According to LAK on r²SCAN geometries, an O atom (neighbours Ga at 1.83 Å (which has 4 O), Ga at 1.85 Å (4 O), Zn at 1.99 Å (4 O); 2.5 Å from the defect) at interstitial H (charge -1; as H on metal; nearest metals Zn at 1.6 Å, Zn at 1.9 Å, Ga at 2.2 Å, Ga at 3.0 Å and Ga at 3.1 Å) in amorphous oxide of Ga and Zn in the atomic ratio 1:1 (remark: such values missed their lab check; a learned potential made the glass; usually not the lowest form at this charge) has a ¹⁷O quadrupole coupling constant (C_Q) of 5.09 MHz and a quadrupolar asymmetry of 0.58. At the LAK on r²SCAN geometries level, an O atom (bonded to 1 In and 2 Ga at 1.83 to 2.10 Å) in amorphous oxide of In and Ga in the atomic ratio 1:1 (quenched, defect-free, sample ID 4) (remark: such values missed their lab check; a learned potential made the glass) shows a ¹⁷O quadrupole coupling constant (C_Q) of 5.96 MHz. According to HSE06 on r²SCAN geometries, an O atom (bonded to 2 In and 3 Zn; to 1 In and 3 Zn without the defect; 3.14 Å from the defect) at interstitial H (charge -1; as H on metal; nearest metals Zn at 1.6 Å, Ga at 2.0 Å, Zn at 3.0 Å, Zn at 3.1 Å and In at 3.2 Å) in amorphous InGaZnO4 of low density (5.53 g/cm³) (remark: such values missed their lab check; a learned potential made the glass; usually not the lowest form at this charge) has a ¹⁷O quadrupole coupling constant (C_Q) of 3.67 MHz. At the HSE06 on r²SCAN geometries level, an O atom (bonded to 3 In and 1 Zn; 2.56 Å from the defect) at an O vacancy holding one H (charge -1; as H on metal; the missing O was bonded to 3 In and 1 Ga; nearest metals In at 1.6 Å, In at 1.7 Å, In at 2.5 Å, In at 3.3 Å and In at 3.4 Å) in amorphous In-Ga-Zn oxide (In:Ga:Zn = 4:1:1) (remark: such values missed their lab check; a learned potential made the glass; it may ionize in a larger cell; metals trap two of the electrons, and in HSE06 such forms are almost never as stable as charge +1) shows a ¹⁷O quadrupole coupling constant (C_Q) of -4.40 MHz. According to HSE06 on r²SCAN geometries, an O atom (bonded to 2 In and 2 Zn at 1.90 to 2.48 Å) in In-Ga-Zn oxide (amorphous, 4:2:3 metal atomic ratio) (quenched, defect-free, sample ID 6) (remark: such values missed their lab check; a learned potential made the glass) has a ¹⁷O quadrupole coupling constant (C_Q) of 2.39 MHz. According to r²SCAN, an O atom (bonded to 1 In and 2 Ga; 2.75 Å from the defect) at an O vacancy holding one H (charge +1; as H on metal; the missing O was bonded to 2 In and 1 Ga; nearest metals Ga at 1.8 Å, In at 2.2 Å, In at 2.4 Å, Ga at 3.4 Å and Zn at 3.5 Å) in In-Ga-Zn oxide (amorphous, 3:1:2 metal atomic ratio) (remark: such values missed their lab check; a learned potential made the glass) has a ¹⁷O quadrupole coupling constant (C_Q) of 4.38 MHz and a quadrupolar asymmetry of 0.18. According to HSE06 on r²SCAN geometries, an O atom (bonded to 2 Ga and 1 Zn; 2.68 Å from the defect) at interstitial H (charge -1; as H on metal; nearest metals Zn at 1.6 Å, Zn at 1.7 Å, Zn at 2.4 Å, Zn at 2.8 Å and Ga at 3.5 Å) in amorphous oxide of Ga and Zn in the atomic ratio 2:1 (remark: such values missed their lab check; a learned potential made the glass; usually not the lowest form at this charge; includes a lasting rearrangement of the glass) has a ¹⁷O quadrupole coupling constant (C_Q) of 4.29 MHz. At the r²SCAN level, an O atom (neighbours Ga at 1.79 Å (which has 4 O), Ga at 1.82 Å (4 O); 3.7 Å from the defect) at an O vacancy (charge +2; the missing O was bonded to 4 Ga; nearest metals Ga at 2.2 Å, Ga at 2.2 Å, Ga at 2.5 Å, Ga at 2.7 Å and Ga at 3.5 Å) in amorphous oxide of In and Ga in the atomic ratio 1:5 (remark: such values missed their lab check; a learned potential made the glass) shows a ¹⁷O quadrupole coupling constant (C_Q) of 4.77 MHz and a quadrupolar asymmetry of 0.82. According to LAK on r²SCAN geometries, an O atom (bonded to 3 In; 3.34 Å from the defect) at an O vacancy (charge 0; the missing O was bonded to 4 In; nearest metals In at 1.7 Å, In at 1.9 Å, In at 2.1 Å, In at 2.6 Å and Zn at 3.2 Å) in amorphous In-Ga-Zn oxide (In:Ga:Zn = 5:1:3) (remark: such values missed their lab check; a learned potential made the glass; it may ionize in a larger cell) has a ¹⁷O quadrupole coupling constant (C_Q) of 3.76 MHz. At the r²SCAN level, an O atom (bonded to 3 Ga and 1 Zn; 2.61 Å from the defect) at an O vacancy (charge +2; the missing O was bonded to 2 Ga and 2 Zn; nearest metals Ga at 2.2 Å, Ga at 2.4 Å, Zn at 2.5 Å, Zn at 2.7 Å and Ga at 3.0 Å) in amorphous Ga-Zn oxide (Ga:Zn = 5:1) (remark: such values missed their lab check; a learned potential made the glass; includes a lasting rearrangement of the glass; the sign means little, as η is near 1) shows a ¹⁷O quadrupole coupling constant (C_Q) of 4.51 MHz and a quadrupolar asymmetry of 0.93. According to LAK on r²SCAN geometries, an O atom (bonded to 1 In and 3 Zn; 2.99 Å from the defect) at interstitial H (charge -1; as a hydroxyl; nearest metals Zn at 2.5 Å, Zn at 2.5 Å, Zn at 2.6 Å, Zn at 2.6 Å and In at 2.7 Å) in amorphous oxide of In and Zn in the atomic ratio 1:2 (remark: such values missed their lab check; a learned potential made the glass; it may ionize in a larger cell; metals trap two of the electrons, and in HSE06 such forms are almost never as stable as charge +1) has a ¹⁷O quadrupole coupling constant (C_Q) of -1.55 MHz. At the HSE06 on r²SCAN geometries level, an O atom (bonded to 1 In and 2 Ga; 1.83 Å from the defect) at interstitial H (charge -1; as a hydroxyl; nearest metals In at 2.7 Å, In at 2.7 Å, In at 2.7 Å, Ga at 2.8 Å and In at 3.2 Å) in amorphous oxide of In and Ga in the atomic ratio 3:1 (remark: such values missed their lab check; a learned potential made the glass; metals trap two of the electrons, and in HSE06 such forms are almost never as stable as charge +1; includes a lasting rearrangement of the glass) shows a ¹⁷O quadrupole coupling constant (C_Q) of 4.33 MHz. At the r²SCAN level, an O atom (bonded to 2 In, 1 Ga and 1 Zn; 3.64 Å from the defect) at an O vacancy (charge +2; the missing O was bonded to 2 In, 1 Ga and 1 Zn; nearest metals Zn at 2.1 Å, In at 2.5 Å, In at 2.5 Å, Ga at 2.7 Å and In at 3.5 Å) in In-Ga-Zn oxide (amorphous, 3:1:1 metal atomic ratio) (remark: such values missed their lab check; a learned potential made the glass; includes a lasting rearrangement of the glass) shows a ¹⁷O quadrupole coupling constant (C_Q) of -3.05 MHz and a quadrupolar asymmetry of 0.76. According to r²SCAN, an O atom (bonded to 3 Ga at 1.85 to 1.90 Å) (the higher in coupling of 2 such) in amorphous In-Ga-Zn oxide (In:Ga:Zn = 2:3:1) (defect-free, quenched sample 1) (remark: such values missed their lab check; a learned potential made the glass) has a ¹⁷O quadrupole coupling constant (C_Q) of 6.10 MHz and a quadrupolar asymmetry of 0.20. According to HSE06 on r²SCAN geometries, an O atom (bonded to 3 Ga; 2.21 Å from the defect) at an O vacancy (charge 0; the missing O was bonded to 3 Ga; nearest metals Ga at 1.4 Å, Ga at 1.5 Å, Ga at 2.3 Å, Ga at 3.2 Å and Ga at 3.6 Å) in amorphous Ga2O3 (remark: such values missed their lab check; a learned potential made the glass) has a ¹⁷O quadrupole coupling constant (C_Q) of 4.80 MHz. At the HSE06 on r²SCAN geometries level, an O atom (bonded to 4 In; 2.84 Å from the defect) at interstitial H (charge -1; as H on metal; nearest metals In at 1.8 Å, In at 2.0 Å, In at 3.1 Å, In at 3.4 Å and In at 3.4 Å) in amorphous In2O3 (remark: such values missed their lab check; a learned potential made the glass; usually not the lowest form at this charge; includes a lasting rearrangement of the glass) shows a ¹⁷O quadrupole coupling constant (C_Q) of -0.88 MHz. At the LAK on r²SCAN geometries level, an O atom (bonded to 2 Ga and 1 Zn at 1.86 to 1.98 Å) in In-Ga-Zn oxide (amorphous, 1:3:2 metal atomic ratio) (quenched, defect-free, sample ID 2) (remark: such values missed their lab check; a learned potential made the glass) shows a ¹⁷O quadrupole coupling constant (C_Q) of 5.44 MHz. At the HSE06 on r²SCAN geometries level, an O atom (bonded to 2 Ga and 1 Zn at 1.86 to 2.06 Å) in In-Ga-Zn oxide (amorphous, 1:1:4 metal atomic ratio) (quenched, defect-free, sample ID 1) (remark: such values missed their lab check; a learned potential made the glass) shows a ¹⁷O quadrupole coupling constant (C_Q) of 4.50 MHz. At the r²SCAN level, an O atom (bonded to 2 In and 1 Ga; 3.51 Å from the defect) at an O vacancy (charge +2; the missing O was bonded to 1 In and 2 Ga; nearest metals Ga at 1.8 Å, Ga at 2.2 Å, In at 2.7 Å, Ga at 3.5 Å and Ga at 3.5 Å) in amorphous oxide of In and Ga in the atomic ratio 1:2 (remark: such values missed their lab check; a learned potential made the glass; includes a lasting rearrangement of the glass) shows a ¹⁷O quadrupole coupling constant (C_Q) of 4.91 MHz and a quadrupolar asymmetry of 0.48. According to HSE06 on r²SCAN geometries, an O atom (bonded to 1 In, 1 Ga and 1 Zn; 3.42 Å from the defect) at interstitial H (charge -1; as a hydroxyl; nearest metals Ga at 2.6 Å, In at 2.6 Å, Ga at 2.6 Å, In at 2.7 Å and Ga at 3.1 Å) in In-Ga-Zn oxide (amorphous, 2:2:1 metal atomic ratio) (remark: such values missed their lab check; a learned potential made the glass; it may ionize in a larger cell; metals trap two of the electrons, and in HSE06 such forms are almost never as stable as charge +1) has a ¹⁷O quadrupole coupling constant (C_Q) of -3.91 MHz. At the HSE06 on r²SCAN geometries level, an O atom (bonded to 1 In and 3 Zn; 3.23 Å from the defect) at an O vacancy holding two H (charge 0; as two H on metals; the missing O was bonded to 2 In and 1 Ga; nearest metals Ga at 1.8 Å, In at 2.1 Å, Zn at 3.0 Å, In at 3.2 Å and Zn at 3.4 Å) in In-Ga-Zn oxide (amorphous, 5:1:6 metal atomic ratio) (remark: such values missed their lab check; a learned potential made the glass; includes a lasting rearrangement of the glass) shows a ¹⁷O quadrupole coupling constant (C_Q) of -1.94 MHz. At the LAK on r²SCAN geometries level, an O atom (bonded to 3 In and 1 Zn; 3.41 Å from the defect) at interstitial H (charge -1; as H on metal; nearest metals Zn at 1.6 Å, Zn at 1.9 Å, In at 2.9 Å, Zn at 3.0 Å and Zn at 3.0 Å) in amorphous In-Zn oxide (In:Zn = 1:3) (remark: such values missed their lab check; a learned potential made the glass; usually not the lowest form at this charge) shows a ¹⁷O quadrupole coupling constant (C_Q) of 4.02 MHz. According to LAK on r²SCAN geometries, an O atom (bonded to 2 In and 1 Ga; 3.69 Å from the defect) at an O vacancy (charge +2; the missing O was bonded to 4 In; nearest metals In at 2.1 Å, In at 2.2 Å, In at 2.6 Å, In at 2.9 Å and In at 3.5 Å) in In-Ga-Zn oxide (amorphous, 2:1:1 metal atomic ratio) (remark: such values missed their lab check; a learned potential made the glass) has a ¹⁷O quadrupole coupling constant (C_Q) of 4.53 MHz. At the r²SCAN level, an O atom (bonded to 2 Ga and 1 Zn at 1.84 to 1.98 Å) in amorphous In-Ga-Zn oxide (In:Ga:Zn = 1:2:1) (defect-free, quenched sample 2) (remark: such values missed their lab check; a learned potential made the glass) shows a ¹⁷O quadrupole coupling constant (C_Q) of 5.20 MHz and a quadrupolar asymmetry of 0.64. According to r²SCAN, an O atom (bonded to 1 In and 2 Ga; 3.61 Å from the defect) at an O vacancy holding two H (charge +2; as one H on metal and a hydroxyl; the missing O was bonded to 3 Ga; nearest metals Ga at 1.8 Å, Ga at 2.4 Å, Ga at 2.8 Å, Ga at 2.9 Å and Ga at 3.1 Å) in In-Ga-Zn oxide (amorphous, 1:4:1 metal atomic ratio) (remark: such values missed their lab check; a learned potential made the glass) has a ¹⁷O quadrupole coupling constant (C_Q) of 4.12 MHz and a quadrupolar asymmetry of 0.45. According to LAK on r²SCAN geometries, an O atom (neighbours Ga at 1.86 Å (which has 5 O), Zn at 1.96 Å (4 O), In at 2.02 Å (5 O); 2.5 Å from the defect) at interstitial H (charge -1; as H on metal; nearest metals Zn at 1.7 Å, Zn at 1.7 Å, In at 2.7 Å, In at 3.2 Å and Zn at 3.4 Å) in In-Ga-Zn oxide (amorphous, 2:1:2 metal atomic ratio) (remark: such values missed their lab check; a learned potential made the glass; usually not the lowest form at this charge) has a ¹⁷O quadrupole coupling constant (C_Q) of 3.31 MHz and a quadrupolar asymmetry of 0.21. According to r²SCAN, an O atom (bonded to 4 In; 3.52 Å from the defect) at an O vacancy (charge +2; the missing O was bonded to 3 In and 1 Ga; nearest metals Ga at 2.1 Å, In at 2.2 Å, In at 2.6 Å, In at 2.6 Å and Ga at 3.3 Å) in amorphous oxide of In and Ga in the atomic ratio 2:1 (remark: such values missed their lab check; a learned potential made the glass) has a ¹⁷O quadrupole coupling constant (C_Q) of 2.88 MHz and a quadrupolar asymmetry of 0.12. According to r²SCAN, an O atom (bonded to 1 In and 3 Zn; 2.58 Å from the defect) at an O vacancy holding two H (charge 0; as two H on metals; the missing O was bonded to 2 In and 2 Zn; nearest metals Zn at 2.1 Å, Zn at 2.2 Å, In at 2.2 Å, In at 2.5 Å and Zn at 3.5 Å) in In-Ga-Zn oxide (amorphous, 1:1:2 metal atomic ratio) (remark: such values missed their lab check; a learned potential made the glass) has a ¹⁷O quadrupole coupling constant (C_Q) of 0.80 MHz and a quadrupolar asymmetry of 0.57. According to HSE06 on r²SCAN geometries, an O atom (bonded to 2 In and 1 Zn; 3.42 Å from the defect) at an O vacancy (charge 0; the missing O was bonded to 3 In; nearest metals In at 1.4 Å, In at 2.1 Å, In at 2.2 Å, In at 3.2 Å and In at 3.6 Å) in In-Ga-Zn oxide (amorphous, 10:1:1 metal atomic ratio) (remark: such values missed their lab check; a learned potential made the glass) has a ¹⁷O quadrupole coupling constant (C_Q) of 4.65 MHz. According to HSE06 on r²SCAN geometries, an O atom (bonded to 3 In and 1 Zn at 2.06 to 2.36 Å) in amorphous In-Zn oxide (In:Zn = 1:1) (defect-free, quenched sample 2) (remark: such values missed their lab check; a learned potential made the glass) has a ¹⁷O quadrupole coupling constant (C_Q) of 1.90 MHz. According to r²SCAN, an O atom (bonded to 1 Ga and 3 Zn; to 2 Ga and 2 Zn without the defect; 2.19 Å from the defect) at an O vacancy (charge +2; the missing O was bonded to 1 Ga and 3 Zn; nearest metals Zn at 2.1 Å, Zn at 2.2 Å, Zn at 2.3 Å, Ga at 2.4 Å and Zn at 3.5 Å) in amorphous oxide of Ga and Zn in the atomic ratio 1:5 (remark: such values missed their lab check; a learned potential made the glass; includes a lasting rearrangement of the glass) has a ¹⁷O quadrupole coupling constant (C_Q) of 3.61 MHz and a quadrupolar asymmetry of 0.65.